Crystal & Case & Theory & Remark & log10 of the uptake rate ratio of Ir(111) to SiO₂ at 250 °C & log10 of the uptake rate ratio of Ir(111) to SiO₂ at 400 °C & log10 of the uptake rate ratio of Ir(111) to SiO₂ at 550 °C \\
\hline
bare Ir(111) versus amorphous SiO2 with 4.1 OH per nm² & initial uptake of MoCl5 with no inhibitor, precursor at 10 Pa & transition-state theory on rev-vdW-DF2//r2SCAN+rVV10 (no better than guessing on published processes) & this method missed its lab check on sticking probabilities; first steps on ideal surfaces, not a film's selectivity; one patch of a glass that a learned potential made; the slab has a lower form; this approach missed its lab check on selectivity; uptake on Ir(111) may be too high; uptake on SiO2 may be too low & 2.0 & 2.5 & 2.8 \\